B2GP-PLYP-D3(BJ)//ωB97X-D3(BJ) gives the Cd–F bond in gas-phase CdF (remark: not checked against measurements) a bond dissociation energy at 0 K of 2.46 eV.
B3LYP-D4/C-PCM gives the wet-etch step in which H3PO4 and H3O⁺ in water jointly break the Si-O bond of the SiO2 cluster model Si(OH)2F-OSi(OH)3 (3 additional explicit water molecules, 1 M preassociated etchant, associative pathway) (remark: this method missed its lab check) a Gibbs energy rise at 25 °C (between the two points that set ωB97M-V's barrier) of 42.9 kJ/mol.
HSE06 (partly with r2SCAN force constants) + T-matrix and Boltzmann transport predicts that a N-for-O substitution in wurtzite zinc oxide in P6_3mc, hexagonal (charge state -1, free-carrier scattering neglected, defect concentration 1 × 10²⁰ cm⁻³) (remark: the same calculation in r2SCAN missed its lab check on dopants that give free carriers; the defect's scattering is probably a little low; the longest shear waves are probably too slow) has a mean phonon-defect scattering rate (0.5 THz) of 0.0034 ns⁻¹ and a mean phonon-defect scattering rate (1 THz) of 0.054 ns⁻¹.
DFT-r2SCAN gives a Cd-for-Si substitution in β-silicon nitride (total magnetic moment 1 μB for q = +1 and 2 μB for q = 0) (remark: the spin is unsure; a lower electronic state was found; one vibration describes it poorly; one charge would lose its carrier to a band; from an extrapolated curve; such values missed their lab check) a Huang Rhys factor (charge +1, from the geometry of charge 0) of 76.
harmonic transition-state theory on rev-vdW-DF2 gives the reaction SiHN(CH3)2* → N(CH3)2* + SiH* on Si-terminated IrSi(011) (axes b < a < c) (remark: this method missed its lab check on barriers) a log10 of the forward rate constant in s⁻¹ (200 °C) of 6.3, a log10 of the forward rate constant in s⁻¹ (300 °C) of 7.6, a log10 of the forward rate constant in s⁻¹ (400 °C) of 8.6 and a log10 of the backward rate constant in s⁻¹ (300 °C, per site at unit coverages) of 11.4.
DFT-r2SCAN gives an Al atom (bonded to 2 O at 1.82 to 1.84 Å and 4 Ti at 2.77 to 2.87 Å; in the electrode's outer plane) in a stack of non-crystalline HfO2 confined between the (001) faces of two Ti3AlC electrodes (remark: one small model of the interface; the stack's own moments are left out) a Bader charge of Al (ground state) of 0.53 e.
CCSD(T)//ωB97X-D3(BJ) predicts that the gas-phase dissociative ionization e⁻ + isoprene → CH2CHC(CH2)2⁺ (rearranged) + H + 2 e⁻ (parent molecule: 2-methyl-1,3-butadiene) has a thermochemical threshold energy at 0 K of 11.94 eV.
rev-vdW-DF2 predicts that the reaction Ru(CH3NC(CH3)NCH2)(Me-amd)(CO)2* → Ru(Me-amd)(CO)2* + CH3NC(CH3)NCH2* on Ru(10-11) (Me-amd: N,N'-dimethylacetamidinate) has a Ru-N distance in the transition state (breaking bond) of 2.65 Å, a magnitude of the transition state's imaginary frequency (rigid slab) of 111 cm-1, a net Bader charge on the adsorbate in the transition state of -1.08 e and a zero-point correction to the forward barrier of 0.00 eV.
DFT-r2SCAN predicts that a periodically ordered alloy containing 1 In_Al per 8 Al lattice sites in aluminum nitride (AlN) in P6_3mc, hexagonal (WZ structure, P3m1 Al7InN8 cell, charge state q = 0, tension ∥ [0001], other σij = 0) has a transverse strain (along [2-1-10], at 14% tensile strain) of -1.5 % and a transverse strain (along [2-1-10], at 15% tensile strain) of -1.5 %.
DFT (LDA) predicts that Si-doped t-Hf0.5Zr0.5O2 (P42/nmc, 6.25% Si on cation sites) (epitaxially strained to the (111) plane of the polar phase at -3% biaxial strain, in its own lowest-energy orientation, single Hf15Zr15Si2O64 SQS) (remark: the same calculation in r2SCAN+rVV10 missed its lab check; the tetragonal cell is distorted, and is tetragonal only on average) has a mean static permittivity (at fixed strain) of 23.5, a static permittivity normal to the film (at fixed strain, with its fourfold axis at about 55° to the film's normal) of 23.3, a lowest principal static permittivity (at fixed strain) of 18.4, a middle principal static permittivity (at fixed strain) of 23.8 and a highest principal static permittivity (at fixed strain) of 28.4.
r2SCAN+rVV10 predicts that the reaction F* + H* → HF (ligand's removal by adsorbed hydrogen; following HF → F* + H*) on bare Rh(111) (0.99 nm² cell) (remark: r2SCAN+rVV10's magnetism here may be an artefact) has a Bader charge of the reacting F atom at the transition state of -0.62 e and a Bader charge of the reacting H atom at the transition state of 0.24 e.
HISS gives oxygen vacancy near the a-HfO2/a-InGa3Zn2O8 interface (layer: amorphous InGa3Zn2O8, distance from interface 2: 5.0 Å, bonded atoms: 2 Ga + 1 In) (remark: one site in one model; shallow levels aren't counted; a nearby site is lower; a lower state of another sort isn't counted; includes a wider rearrangement of the stack; a lower structure may be missing) a stable charge across the gap of amorphous InGa3Zn2O8 of 2 e.
rev-vdW-DF2//r2SCAN+rVV10 gives the etch step (*Si)3Si• + CH3F(g) → (*Si)3SiF + CH3(g) (the dangling bond taking F from CH3F) on Si(111) whose top-layer Si atoms each carry one F (in-plane supercell area: 1.15 nm2) (remark: r2SCAN+rVV10 missed its lab check on barriers; its electronic state is in doubt; semilocal DFT tends to lower or remove radicals' barriers) an activation barrier (from the adsorbed state) of 0.39 eV, a transition-state energy (relative to the separated reactants) of 0.13 eV, a reverse barrier (from the adsorbed products) of 0.94 eV and an overall barrier (largest rise from any state to a later one, desorption included) of 0.39 eV.
LDA on rescaled PBEsol geometries gives the (332) surface of Al3Sc (L12 structure, unreconstructed, vicinal to (111), lowest-energy edge termination in PBEsol at midway chemical potentials, whose least coordinated atom is Al with 7 neighbours, with 0.33 fewer Sc atoms per period than the crystal and its terraces would have) (remark: not checked against measurements) a work function of 4.36 eV.
r2SCAN+rVV10 predicts that disilazane adsorbed on α-cristobalite SiO2(101) with 4.9 single silanols per nm² (coverage 0.61 per nm², intact) has a shortest hydrogen bond (O-H···N, from the surface's H to the acceptor) of 1.77 Å and a largest change in Si-N bond length on adsorption of 0.026 Å.
harmonic transition-state theory on RPBE//rev-vdW-DF2 gives the reaction CH3N* → CH2N* + H* on Si-terminated PtSi(011) (axes b < a < c) a log10 of the backward rate constant in s⁻¹ (300 °C, per site at unit coverages) of 4.2.
ωB97M-V//ωB97X-D3(BJ) gives the gas-phase dissociation ZnMe(NC4H8)⁻ → Zn(NC4H8) + CH3⁻ (ligand: pyrrolidino) (remark: not checked against measurements; the ion is at best metastable) a dissociation energy at 0 K of 2.91 eV.
DFT-r2SCAN predicts that In on Re's site at the I2 stacking fault on (0001) in Re in P63/mmc (remark: this method missed its lab check; the reference site may not be converged) has a change in the fault energy per 1% of sites (estimated for a dilute random solution) of -4.2 mJ/m².
HSE06 ΔSCF on r2SCAN+rVV10 geometries predicts that a surface O atom (bonded to 2 La, and to Hf of the adsorbate; 1.1 Å above the adsorbate-free surface's top heavy atom) beside the adsorbed product of the step Hf(NMe2)4 → Hf(NMe2)3* + NMe2* on bare hexagonal La2O3(0001) (coverage 0.83 per nm²) (remark: its lab check passed, but had no case like this; the substrate's O line converged slowly; the product may have lower forms; a little less sure, as it converged slowly) has a core-level O 1s binding-energy shift (relative to the substrate's own line) of 0.19 eV.
HSE06-D3(BJ)//r2SCAN+rVV10 predicts that the reaction HfBr* + F* + HBr(g) → HfBr2* + HF(g) at a top Hf atom (originally bonded to 6 F) on amorphous form of HfOF2 (in-plane supercell area: 1.39 nm2) (remark: not checked against measurements; one site of one small amorphous model) has a reaction energy of the ligand's uptake of -0.07 eV.
RPBE predicts that an O vacancy near the interface of SiO2 on the polar faces of 4H-SiC (0.9 Å into the amorphous SiO2 from interface 1, the Si face, (0001), of 4H-SiC against SiO2, total charge 0, reaction: Si-Si + H2O → Si-OH + H-Si) (remark: one path at one site in one model; the bonds that change differ from those named; an end point may not be fully relaxed; more than one step, with one saddle converged; not checked against measurements) has a forward barrier of 2.39 eV and a reverse barrier of 2.21 eV.
ωB97M-V//ωB97X-D3(BJ) predicts that the gas-phase ion-pair formation e⁻ + MoH2Cl2 → MoH2Cl⁺ (rearranged) + Cl⁻ + e⁻ (remark: not checked against measurements) has a thermochemical threshold energy at 0 K of 8.40 eV.
r2SCAN + harmonic transition-state theory predicts that oxygen vacancy near the a-HfO2/a-InGaZn4O7 interface (5.5 Å into the amorphous HfO2 from interface 2, total charge +1, reaction: H in the O vacancy → the vacancy + H on a nearby anion) (remark: one path at one site in one model; may include a change elsewhere in the stack; only H's modes are counted; no tunnelling; not checked against measurements) has a kinetic isotope effect on the forward rate, hydrogen over deuterium (at 125 °C) of 1.6 and a kinetic isotope effect on the forward rate, hydrogen over deuterium (at 400 °C) of 1.4.
DFT-r2SCAN gives an Ag-for-Si substitution in zinc-blende Si0.5Ge0.5 (chemically ordered alloy, most stable configuration at every charge state) (remark: the spin is unsure; not checked against measurements) a transition level above valence band (+1/0) of 0.06 eV, a pressure coefficient of the transition level's height above the valence band (+1/0) of -2 meV/GPa and a pressure coefficient of the transition level's depth below the conduction band (+1/0) of -16 meV/GPa.
PBE0-D4//rev-vdW-DF2 gives the sublimation Ga2(C7H17N2)2H4(s) → Ga2(C7H17N2)2H4(g) (C7H17N2 has SMILES CN(C)CC(C)(C)C[NH-]) (molecular crystal, space group P21/c, 2 formula units per primitive cell) (remark: the same calculation in rev-vdW-DF2 missed its lab check on differences between like compounds) a static sublimation energy (no vibrations) of 124.7 kJ/mol, a sublimation enthalpy at 298 K (estimated as the static energy minus 2RT) of 119.8 kJ/mol and a D4 dispersion part of the static sublimation energy of 137.2 kJ/mol.
ωB97M-V without VV10//ωB97X-D3(BJ) predicts that gaseous BMe3(OH2) (name: aquatrimethylboron) has a dipole moment of 2.97 D.
DFT-r2SCAN gives the 10 O atoms (those within 4 Å of the defect) at an O vacancy (charge 0; the missing O was bonded to 1 In, 2 Ga and 1 Zn; nearest metals Ga at 1.7 Å, Zn at 1.8 Å, In at 2.4 Å, Ga at 2.5 Å and Ga at 3.4 Å) in amorphous InGaZnO4 of low density (5.53 g/cm³) (remark: not checked against measurements; a learned potential made the glass) a mean initial-state O 1s binding-energy shift (relative to the same atoms without the defect) of -0.05 eV.
scalar-relativistic ωB97M-V gives an isolated pair of neutral Al and Re atoms (lowest electronic state found, relative to the separate atoms) (remark: not checked against measurements) an interaction energy (0.25 Å apart) of 9171.8 eV, an interaction energy (0.3 Å apart) of 5831.7 eV, an interaction energy (0.35 Å apart) of 3902.7 eV, an interaction energy (0.4 Å apart) of 2717.5 eV, an interaction energy (0.45 Å apart) of 1940.3 eV and an interaction energy (0.5 Å apart) of 1403.7 eV.
DFT-HSE06 gives a Na-for-Ga substitution in beta-gallium oxide in C2/m, monoclinic (charge -1, spin 1/2, on the Ga site with 6 O at a mean 2.00 Å, about C1 symmetry, nucleus: O with 3 Ga at 1.84 to 1.97 Å, 2.8 Å from the atom with the most spin) a principal ¹⁷O hyperfine value (smallest in size) of -3.78 MHz, a principal ¹⁷O hyperfine value (middle in size) of -4.00 MHz, a principal ¹⁷O hyperfine value (largest in size) of -33.7 MHz and a core-polarization part of the isotropic ¹⁷O hyperfine coupling of 8.18 MHz.
TASK gives oxygen vacancy near the a-ZrO2/a-Al2O3 interface (layer: amorphous Al2O3, distance from interface 2: 0.5 Å, bonded atoms: 2 Al + 1 Zr) (remark: one site in one model; a nearby site is lower; a lower state of another sort isn't counted; a lower structure may be missing; the same calculation in HSE06 missed its lab check) an effective correlation energy U (charge +1) of 0.25 eV.
r2SCAN+rVV10 gives the reaction Ru(tmm)(CO)3 → C7H5O3Ru* + H* (by C-H scission; Ru(tmm)(CO)3 = tricarbonyl(trimethylenemethane)ruthenium) at a full inhibitor layer of acetic acid (bound by AcOH → C2H3O2* + ½ H2; 6.8 per nm²) on bare (0001) face of cobalt (1.47 nm² periodic slab model) (remark: an unconfirmed saddle; the inhibitors move aside, over an unknown barrier) a Bader charge of the reacting Co atom at the transition state of 0.21 e, a Bader charge of the reacting C atom at the transition state of -0.40 e and a Bader charge of the reacting H atom at the transition state of -0.14 e.
rev-vdW-DF2 predicts that Fe single atom on a free-standing 1H-TaS2 monolayer with a single O-for-S substitution in the top S layer (remark: the same calculation in r2SCAN+rVV10 missed its lab check; the path crosses beside the opening) has an energy relative to the free atom (at the transition state for passing through) of -2.08 eV, an energy relative to bulk Fe (at the transition state for passing through) of 2.95 eV and an energy relative to an adatom on the pristine sheet (at the transition state for passing through) of 2.25 eV.